Simulation summary

formula & space group & system & functional & remark & surface energy per unit area [J/m^2] \\
\hline
Pt2AuAg & C2/m & (010) slab, 4.2 Å thick & WC & doubtful: it includes the strain energy of another functional's geometry & 2.09 \\
β-germanium nitride & P6_3/m & (0001) slab, 6.2 Å thick & PBE+D3(BJ) & - & 2.11 \\
AgInTe2 & R3m & (11-20) surface, 4.7 Å film & PBE & - & 0.14 \\
NaCl-type silver chloride & - & (110) slab, 3.9 Å thick & PBEsol & - & 0.31 \\
Mn2SbBi & P-6m2 & (11-20) slab, 6.3 Å thick & WC & doubtful: it includes the strain energy of another functional's geometry & 1.14 \\
chalcopyrite cadmium silicon arsenide & I-42d & (110) slab, 6.3 Å thick & PBE & - & 0.52 \\
tantalum nitride & P-62m & (10-10) slab, 7.6 Å thick & PBE & - & 2.68 \\
GaAl2PAs2 & P3m1 & (11-20) slab, 5.9 Å thick & PBE+D3(BJ) & doubtful: it includes the strain energy of another functional's geometry & 1.00 \\
alpha-gallium oxide & R-3c & (0001) slab, 6.8 Å thick & PBE+D3(BJ) & doubtful: it includes the strain energy of another functional's geometry & 1.42 \\
In3PAs2 & C2 & (100) slab, 6.3 Å thick & SCAN & doubtful: it includes the strain energy of another functional's geometry & 0.67 \\
NiFe & Pmma & (001) slab, 8.6 Å thick & PBEsol & - & 2.43 \\
Al2AsSb & P3m1 & (11-20) slab, 8.4 Å thick & PBEsol & - & 0.56 \\
FeB-type titanium monosilicide & - & (010) slab, 10.9 Å thick & r2SCAN & - & 2.02 \\
In2SeS & Pmn2_1 & (100) slab, 4.1 Å thick & PBE & - & 0.18 \\
InAl2GaAs3Sb & Cm & (010) slab, 10.4 Å thick & LDA & doubtful: it includes the strain energy of another functional's geometry & 0.73 \\
B3SbAs2 & Imm2 & (010) slab, 15.7 Å thick & r2SCAN & - & 1.62 \\
Nb3Te4 & P63/m & (0001) surface, 7.3 Å film & r2SCAN & doubtful: it includes the strain energy of another functional's geometry & 0.82 \\
Fe2Co3Al & P4/mmm & (110) surface, 6.1 Å film & EAM (force field) & - & 1.70 \\
InGaSbAs & R3m & (11-20) slab, 8.6 Å thick & LDA & doubtful: it includes the strain energy of another functional's geometry & 0.63 \\
Hf4ZnSn & C2/m & (010) slab, 5.4 Å thick & PBEsol & - & 2.02 \\
CuAl2-type Zr2Ni & - & (101) slab, 10.2 Å thick & r2SCAN & doubtful: it includes the strain energy of another functional's geometry & 1.86 \\
B20 RuGe & P213 & (001) surface, 12.0 Å film & PET-MAD-S 1.6+D3(BJ) (machine-learned potential) & - & 2.28 \\
SnPbS2 & P4/mmm & (110) slab, 8.8 Å thick & LDA & - & 0.41 \\
thortveitite-type cadmium pyroarsenate & - & (110) slab, 16.7 Å thick & PBE+D3 & - & 0.57 \\
RuAl2 & I4/mmm & (110) slab, 13.3 Å thick & PET-MAD-S 1.6 (machine-learned potential) & - & 1.87 \\
YTaO4 & P21 & (100) surface, 15.3 Å film & PBE & doubtful: it includes the strain energy of another functional's geometry & 1.06 \\
Pt3Au2Ag & Amm2 & (010) slab, 8.3 Å thick & r2SCAN+D3(BJ) & doubtful: it includes the strain energy of another functional's geometry & 2.03 \\
lanthanum copper oxyselenide & P4/nmm & (100) slab, 8.1 Å thick & rVV10 & doubtful: it includes the strain energy of another functional's geometry & 0.92 \\
D022 tantalum trialuminide & I4/mmm & (100) slab, 9.7 Å thick & EAM (force field) & - & 1.05 \\
zinc tin antimonide & I-42d & (110) slab, 8.9 Å thick & PET-MAD-S 1.6 (machine-learned potential) & - & 0.55 \\
YRuBi & F-43m & (110) slab, 4.7 Å thick & MACE-MPA-0 (machine-learned potential) & - & 0.68 \\
FeSi-type ruthenium monosilicide & P2_13 & (001) slab, 4.7 Å thick & SCAN & doubtful: it includes the strain energy of another functional's geometry & 2.23 \\